formula  system  theory  remark  result
AlN(10-10), with one NH2 on each top Al and one H on each top N  reaction N-AlMeCl* + H → N-AlCl(CH2)* + H2 (hydrogen abstraction by a radical; following N-H* + AlMe2Cl → N-AlMeCl* + CH4; the grafted Al is bonded to one N and one NH2 of the surface), 0.93 nm² cell  r²SCAN+rVV10  -  highest occupied orbital energy E_HOMO of the unreacted slab (vacuum level at zero) -5.77 eV; slab LUMO energy relative to vacuum before the reaction step -1.59 eV; change in outward dipole moment per cell from the initial surface to the transition state -0.11 e Å
otherwise clean GaN(11-20)  reaction H2O(g) + H* → OH* + H2(g) (exchange with a surface group; the molecule's H atom bonds to the surface group's H atom, and the rest of the molecule stays on the surface) at a surface Ga atom, in-plane supercell area of 1.14 nm²  r²SCAN+rVV10  its k-points omit Γ, so the gap may be too wide  highest occupied orbital energy E_HOMO of the unreacted slab (vacuum level at zero) -5.74 eV; slab LUMO energy relative to vacuum before the reaction step -3.07 eV; highest occupied orbital energy E_HOMO of the reacted slab (vacuum level at zero, any gaseous product desorbed) -6.09 eV
NH₂/NH-terminated amorphous Si₃N₄ (4.3 NH₂/nm², 4.3 NH/nm²)  inhibitor layer of butyltrihydroxysilane (bound by Si(nBu)(OH)3 + NH2* → SiC4H11O3* + NH3), lateral cell area 1.16 nm², 0.9 molecules per square nanometre  r²SCAN+rVV10  one patch of a glass that a learned potential made; the slab has a lower form  highest occupied state of the slab referenced to the vacuum level -5.06 eV; E_LUMO of the slab relative to E_vac -1.01 eV
Si(110):H (1 H per top Si)  etch step (*Si)SiF3 + HF(g) + H2O(g) → *SiH + H2O(g) + SiF4(g) (HF breaking the last Si-Si back bond, with H2O as the proton's relay; once the site has reacted with 2 HF), simulation cell of 1.25 nm²  r²SCAN+rVV10  its k-points omit Γ, so the gap may be too wide  slab valence band maximum (VBM) including surface states, relative to vacuum, before reaction -5.54 eV; lowest unoccupied level of the slab relative to the vacuum level before reaction -3.48 eV
hydroxylated m-HfO₂(001) [7.6 bridging OH nm⁻², 3.8 OH nm⁻² → F]  surface area of 1.05 nm² per cell  HSE06//r²SCAN+rVV10  -  E_VBM − E_vac of the slab -8.62 eV; conduction band edge position of the slab vs. vacuum -2.64 eV
low-cristobalite SiO₂(101) carrying 4.9 single (Q³) SiOH groups per 100 Å²  reaction O-H* + NbF5 → O-NbF4* + HF (first ligand exchange), in-plane supercell area of 1.63 nm²  r²SCAN+rVV10  -  highest occupied orbital energy E_HOMO of the unreacted slab (vacuum level at zero) -8.31 eV; slab LUMO energy relative to vacuum before the reaction step -1.59 eV; change in outward dipole moment per cell from the initial surface to the transition state -0.44 e Å
amorphous Al₂O₃ surface with an OH density of 7.2 nm⁻²  full inhibitor layer of butylsilane (bound by SiH3(nBu) + H* → SiC4H11* + H2), lateral cell area 1.11 nm², 2.7 molecules per square nanometre  r²SCAN+rVV10  one patch of a glass that a learned potential made; sensitive to the site; the slab has a lower form  highest occupied state of the slab referenced to the vacuum level -6.64 eV; E_LUMO of the slab relative to E_vac -2.29 eV
(2×1)-reconstructed Si₀.₅Ge₀.₅(100) surface with each dimer atom terminated by one hydrogen atom  etch step (*Si)Ge(OH)3 + H2O(g) → *SiH + Ge(OH)4(g) (H2O breaking the last Ge-Si back bond; once the site has reacted with 2 H2O), at the Ge atom initially coordinated to three O at 1.78, 1.79 and 1.80 Å and one Si at 2.39 Å, breaking the 2.39 Å bond, 1.22 nm² supercell  r²SCAN+rVV10  its k-points omit Γ, so the gap may be too wide; may include the relief of strain in an etched pit; one random arrangement of the alloy  highest occupied orbital energy ε_HOMO of the slab relative to E_vac (post-step, any volatile product removed) -5.07 eV; vacuum-referenced energy of the slab's lowest unoccupied state after reaction and desorption of any volatile product -3.26 eV
Cu₂O(100) with a bridging OH density of 5.6 nm⁻², as a model of the native oxide on Cu  A = 1.43 nm² per cell  HSE06-D3(BJ)//r²SCAN+rVV10  -  highest occupied state of the slab referenced to the vacuum level -4.90 eV; E_LUMO of the slab relative to E_vac -2.51 eV
non-crystalline Si₂N₂O with functional groups at areal densities of 1.7 nm⁻² (NH₂), 3.4 nm⁻² (OH) and 3.4 nm⁻² (NH)  etch step (*NH)2(*O)Si(OH) + HF(g) + HF(g) → (*NH)(*O)SiF(OH) + *NH2 + HF(g) (HF breaking the Si-N back bond, with a second HF as the proton's relay), Si site with initial bond lengths Si-O 1.62, 1.66 Å and Si-N 1.70, 1.73 Å, breaking the 1.73 Å bond, 1.18 nm² cell  r²SCAN+rVV10  its edge-sharing tetrahedra may be unusually reactive; one patch of a glass that a learned potential made; one site of one small amorphous model; the surface is metastable, as it has a lower form  highest occupied orbital energy ε_HOMO of the slab relative to E_vac (post-step, any volatile product removed) -5.31 eV; vacuum-referenced energy of the slab's lowest unoccupied state after reaction and desorption of any volatile product -0.89 eV; change in supercell dipole along the outward surface normal, from the pre-reaction surface to the post-reaction surface free of gaseous products 0.18 e Å
hydroxylated monoclinic ZrO2(-111), with 4.5 bridging OH per nm²  full inhibitor layer of butanal (bound by butanal + H* → C4H9O*), 1.33 nm² cell, 3.0 molecules per nm²  r²SCAN+rVV10  -  highest occupied state of the slab referenced to the vacuum level -5.80 eV; E_LUMO of the slab relative to E_vac -1.50 eV
4H-SiC(0001), with one H on each top Si atom  etch step (*C)3SiH + NF2(g) → (*C)3Si• + NHF2(g) (NF2• taking H), 0.98 nm² cell  r²SCAN+rVV10  on the hexagonally stacked one of this polytype's two terraces  slab valence band maximum (VBM) including surface states, relative to vacuum, before reaction -6.13 eV; lowest unoccupied level of the slab relative to the vacuum level before reaction -3.29 eV; change in outward dipole moment per cell from the initial surface to the transition state -0.22 e Å
H/InP(001)-(2×2)  reaction P2(g) → P2* (adsorption of a growth species), one H on each dimer, 1.39 nm² cell  r²SCAN+rVV10  its k-points omit Γ, so the gap may be too wide  highest occupied level of the slab (before adsorption, relative to vacuum) -5.05 eV; lowest unoccupied level of the slab (before adsorption, relative to vacuum) -3.59 eV; highest occupied level of the slab (with the molecule adsorbed, relative to vacuum) -5.19 eV; lowest unoccupied level of the slab (with the molecule adsorbed, relative to vacuum) -3.94 eV
initially bare wurtzite ZnO(101̄0) after substituting 2 F for each of 1.5 O per nm²  surface area of 1.34 nm² per cell  r²SCAN+rVV10  -  E_VBM − E_vac of the slab -6.36 eV; conduction band edge position of the slab vs. vacuum -5.07 eV
amorphous ZrF₄  surface area of 1.39 nm² per cell  HSE06-D3(BJ)//r²SCAN+rVV10  one site of one small amorphous model  E_VBM − E_vac of the slab -11.84 eV; conduction band edge position of the slab vs. vacuum -4.78 eV
CuI (110)  surface area of 1.52 nm² per cell  HSE06-D3(BJ)//r²SCAN+rVV10  -  E_VBM − E_vac of the slab -5.78 eV; conduction band edge position of the slab vs. vacuum -2.23 eV
pristine AlN(112̄0)  neutral Si atom on Al's site, in-plane supercell area of 1.07 nm²  r²SCAN+rVV10  its k-points omit Γ, so the gap may be too wide; the reference has a trapped carrier, so it depends on that one's depth  highest occupied level of the slab (with Si in the third atomic layer, relative to vacuum) -3.43 eV; lowest unoccupied level of the slab (with Si in the third atomic layer, relative to vacuum) -2.42 eV; highest occupied level of the slab (with Si in the fifth atomic layer, relative to vacuum) -3.27 eV; lowest unoccupied level of the slab (with Si in the fifth atomic layer, relative to vacuum) -2.50 eV
H-passivated Ge(111) (one H per top Ge atom) in which 2.4 H/nm² have been swapped for I  surface area of 1.25 nm² per cell  r²SCAN+rVV10  this method missed its lab check on level shifts  E_VBM − E_vac of the slab -5.15 eV; conduction band edge position of the slab vs. vacuum -4.35 eV
bare (100)-oriented MgO substrate  etch step HF(g) → F (on 1 Mg) + H (on 1 O) (HF splitting its H-F bond, starting over Mg and O), simulation cell of 1.41 nm²  r²SCAN+rVV10  -  slab valence band maximum (VBM) including surface states, relative to vacuum, before reaction -5.47 eV; lowest unoccupied level of the slab relative to the vacuum level before reaction -1.40 eV; out-of-plane dipole change per cell with the reaction products still adsorbed (relative to the surface before reaction, positive outwards) -0.40 e Å
surface-fluorinated bixbyite-type In₂O₃(111) with 3.4 F atoms/nm² in bridging positions  etch step *InF2 + HF(g) → *InF2-F + H (on 1 O) (HF splitting its H-F bond), simulation cell of 1.78 nm²  r²SCAN+rVV10  -  slab valence band maximum (VBM) including surface states, relative to vacuum, before reaction -7.26 eV; lowest unoccupied level of the slab relative to the vacuum level before reaction -5.52 eV; out-of-plane dipole change per cell with the reaction products still adsorbed (relative to the surface before reaction, positive outwards) -0.20 e Å
pristine InP(110)  reaction Al (adatom) + In (top layer) → Al (top layer) + In (adatom) (incorporation of an adatom), in-plane supercell area of 1.47 nm²  r²SCAN+rVV10  its k-points omit Γ, so the gap may be too wide  highest occupied level of the slab (with Al as an adatom, relative to vacuum) -4.66 eV; lowest unoccupied level of the slab (with Al as an adatom, relative to vacuum) -3.91 eV; highest occupied level of the slab (with Al in the top layer, and the In atom that it displaced as an adatom nearby, relative to vacuum) -4.38 eV; lowest unoccupied level of the slab (with Al in the top layer, and the In atom that it displaced as an adatom nearby, relative to vacuum) -3.67 eV
bare surface of noncrystalline InGaZnO₄  etch step Br2(g) → Br (on 1 In and 1 Zn) + Br (on 1 O) (Br2 breaking its Br-Br bond), simulation cell of 1.16 nm²  r²SCAN+rVV10  one patch of a glass that a learned potential made  slab valence band maximum (VBM) including surface states, relative to vacuum, before reaction -7.25 eV; lowest unoccupied level of the slab relative to the vacuum level before reaction -5.33 eV; out-of-plane dipole change per cell with the reaction products still adsorbed (relative to the surface before reaction, positive outwards) 0.24 e Å